Simulation summary

Calculations on hexagonal PrNi5Sn (P6_3/mmc) with r2SCAN yield a volume of 14.6 Å³ per atom.

Calculations on Mn2AlC (R3m) with r2SCAN yield a volume of 11.3 Å³ per atom.

With r2SCAN, we obtain for monoclinic RbTiSbO4 (P2_1/m) a volume of 19.0 Å³ per atom.

With r2SCAN, we obtain for Cs2CdFe(CN)6 (Fm-3m) a volume of 19.2 Å³ per atom.